First-principles data

Formula; Symmetry; System; Method; Result
MgSiO3; Imm2, #44; substitutional B impurity at the Si site (site 1 of 2), 1 in 6; PBE; substitution energy E_sub 5.00 eV
(001)-oriented γ-LiAlO2 surface; -; 14.1 Å film; revTPSS; EA 2.26 eV
γ-InSe; -; sheet, 2 layers; PBE0@PBE; ionization potential 6.32 eV
(110)-oriented Ru2FeSn surface; Fm-3m, #225; 4.3 Å film; PBEsol; specific surface energy 1.93 J/m²